[DFT-HSE06] interstitial H in a stack of amorphous HfO2 between TiN(001) electrodes with 5.2 more O per nm², 3.2 Å inside the electrode from interface 1, 8.6×10¹³ per cm² (remark: one site in one model; only its sign was checked against measurements): change in the barrier to electrons at the gate electrode (positive when the effective work function goes up) = 0.00 eV